Simulation summary

compound  space group  case  functional  result
Hg2AsBr  R3m  on the lattice of Hg2AsCl  PW91  calculated E_g 0.00 eV
CdHg3SeTe3  P4/mmm  -  DFT-PBEsol  E_f -0.11 eV per atom
CoNiO2  No. 166  +2.4% (11-20) biaxial strain  rigid-ion Morse (force field)  strain energy 11.39 meV/atom; average in-plane normal stress (+ tensile, − compressive) 7.851 GPa
WTi3O8  No. 10  under 5 GPa  DFT-PBEsol  D(E) averaged from about 0.4 eV below to about 0.4 eV above E_F 0.388 states/eV per atom